Crystal	Symmetry	System	Method	Result
In2PS	P-6m2	spin-orbit: if heavy	r2SCAN	ρ(300 K) for 8 nm × 8 nm wire (r2SCAN, SOC-corrected where applicable) 58.0 μΩ·cm
cubic Sc3TiN4	Pm-3m, no. 221	spin-orbit: if heavy	r2SCAN	ρ(300 K) for 8 nm × 8 nm wire (r2SCAN, SOC-corrected where applicable) 39.8 μΩ·cm
hexagonal Sc2NSe	P6_3/mmc, no. 194	spin-orbit: if heavy	r2SCAN	ρ(300 K) for 8 nm × 8 nm wire (r2SCAN, SOC-corrected where applicable) 35.3 μΩ·cm
orthorhombic ScTi2N3	Immm, no. 71	-	r2SCAN	ρ(300 K) for 8 nm × 8 nm wire (r2SCAN, SOC-corrected where applicable) 25.3 μΩ·cm; Drude momentum relaxation time of electrons at room temperature in r2SCAN, with any spin-orbit coupling correction included 6.9 fs; Ziman resistivity ρe-ph at T = 77 K (r²SCAN plus SOC correction, if any) 1.28 μΩ·cm; unscreened plasma frequency (r2SCAN, spin-orbit corrected where applicable) 6.08 eV; phonon-limited (1/ρ)(dρ/dT) at room temperature 0.454 % per K; r2SCAN electrical resistivity anisotropy ratio (max/min, including any SOC correction) 1.30
Ni3As2Se	P63/mmc	spin-orbit: if heavy	r2SCAN	ρ(300 K) for 8 nm × 8 nm wire (r2SCAN, SOC-corrected where applicable) 30.7 μΩ·cm
orthorhombic LiY2Mg2AlB12	Pmm2, no. 25	spin-orbit: if heavy	r2SCAN	ρ(300 K) for 8 nm × 8 nm wire (r2SCAN, SOC-corrected where applicable) 16.0 μΩ·cm
tetragonal YZr2N3	I4/mmm, no. 139	-	r2SCAN	ρ(300 K) for 8 nm × 8 nm wire (r2SCAN, SOC-corrected where applicable) 32.3 μΩ·cm; electron momentum relaxation time at room temperature (Drude model) 5.5 fs; Ziman resistivity ρe-ph at T = 77 K (r²SCAN plus SOC correction, if any) 2.18 μΩ·cm; plasma energy ħω_p (r2SCAN) 6.29 eV; temperature coefficient of the phonon-limited resistivity at room temperature (r2SCAN, with any spin-orbit correction) 0.421 % per K; r2SCAN electrical resistivity anisotropy ratio (max/min, including any SOC correction) 1.26
tetragonal Ca2GaON	P4/nmm, no. 129	spin-orbit: if heavy	r2SCAN	ρ(300 K) for 8 nm × 8 nm wire (r2SCAN, SOC-corrected where applicable) 25.6 μΩ·cm